- NO adlayer on Al-terminated tetragonal D0₂₃ ZrAl3(110), periodic surface cell of 1.47 square nanometres: rev-vdW-DF2 (remark: not checked against measurements; the surface itself rearranges; at best metastable in rev-vdW-DF2; lies above a mixture of thinner and denser layers in rev-vdW-DF2) average chemisorption or physisorption energy per adsorbate at 6.8 per nm², negative if bound -2.61 eV
- rhodium (100) surface with adsorbed AlF, periodic surface cell of 1.16 square nanometres: optB88-vdW//rev-vdW-DF2 (remark: not checked against measurements) average chemisorption or physisorption energy per adsorbate at 12.0 per nm², negative if bound -3.61 eV, average chemisorption or physisorption energy per adsorbate at 13.8 per nm², negative if bound -3.47 eV
- adlayer of COD on Ir(100), 1.86 nm² cell, cod: 1,5-cyclooctadiene: r2SCAN+rVV10//rev-vdW-DF2 (remark: not checked against measurements; may be too high, as it was run without spin) average chemisorption or physisorption energy per adsorbate at 0.5 per nm², negative if bound -3.34 eV, average chemisorption or physisorption energy per adsorbate at 1.1 per nm², negative if bound -3.30 eV, average chemisorption or physisorption energy per adsorbate at 1.6 per nm², negative if bound -3.13 eV, average chemisorption or physisorption energy per adsorbate at 2.7 per nm², negative if bound -2.55 eV, average chemisorption or physisorption energy per adsorbate at 3.2 per nm², negative if bound -2.28 eV
- NO-covered Al-terminated NiAl(100), periodic surface cell of 1.0 square nanometres: RPBE//rev-vdW-DF2 (remark: not checked against measurements; at best metastable in rev-vdW-DF2) average chemisorption or physisorption energy per adsorbate at 4.0 per nm², negative if bound -2.92 eV, average chemisorption or physisorption energy per adsorbate at 8.0 per nm², negative if bound -2.82 eV